r2SCAN gives BN in the cubic F-43m structure with 6.25% of the N atoms replaced by Ge (5.3×10²¹ cm⁻³) (periodic array of neutral dopants, at the undoped r2SCAN lattice, a competing form, site symmetry 3m) (remark: not checked against measurements) an E$_{rel}$ vs. the preferred configuration of -43m site symmetry of 0.00 eV, a mean bond distance between the germanium atom and its first neighbours of 1.835 Å, a shortest distance from Ge to an atom in its first coordination shell of 1.810 Å, a max. Ge NN distance of 1.909 Å, a displacement Δr of Ge relative to the host lattice site of 0.04 Å and a magnetic moment per dopant atom of 1 Bohr magnetons.